We ran PBEsol on neutral interstitial N (N_i) in monoclinic In2Ga3AlN6 [Cm] (24-atom cell, from the pure elements) and found that its formation energy E_f is 3.65 eV.